compound & space group & system & theory & result & experiment \\
\hline
B3P2Bi & P3m1 & lattice fixed to that of B3P2Sb & PBEsol & calculated E_g 0.00 eV & - \\
3C-SiC & F-43m & - & r2SCAN & longitudinal wave velocity of the polycrystalline aggregate 12.45 km/s; polycrystalline shear wave velocity 7.965 km/s; Debye temperature from elastic constants 1197 K & longitudinal speed of sound = 11.2 km/s (cubic), Debye temperature = 1200 K (3C, 300 K); SiC (phase not stated): transverse speed of sound = 7485 m/s (ceramic) \\